First-principles data

RPBE run on lateral W diffusion within the coincidence-lattice interface of Ir(111) on Ti-terminated TiN(111), matched at 16:13 surface cells, rotated by 13.9°, TiN strained by 0.8% and 0.8% (remark: the same calculation in r2SCAN missed its lab check; an idealized interface; metastable, as the host can rebuild around the defect) finished: energy of the pair of substitutional W and a vacancy on Ir sites above the most stable state of W there = 1.17 eV